Calculated properties

compound, system, functional, remark, widest opening diameter with the most weakly bound molecule removed [Å], van der Waals surface coverage, largest opening diameter [Å], "mean molecular height above the surface, measured to the topmost atom [Å]"
clean W(110), "full inhibitor layer of phenol (bound by phenol → C6H5O* + ½ H2), in-plane cell area 1.48 nm², areal density of 2.7 molecules/nm²", r2SCAN+rVV10, -, 3.4, 0.88, 2.3, 3.5
amorphous SiO2 with 4.1 OH per nm², "full inhibitor layer of butanethiol (bound by BuSH + OH* → C4H9S* + H2O), 1.45 nm² cell, 3.4 molecules per nm²", r2SCAN+rVV10, one patch of a glass that a learned potential made; the full layer is unfavourable at 200 °C and 100 Pa; the slab has a lower form; this layer may not form, 2.4, 0.94, 1.6, 3.5
clean Cu(111), "full inhibitor layer of p-toluidine (bound by toluidine → C7H8N* + ½ H2), in-plane cell area 1.48 nm², areal density of 4.0 molecules/nm²", r2SCAN+rVV10, -, 1.6, 1, 0.4, 6.7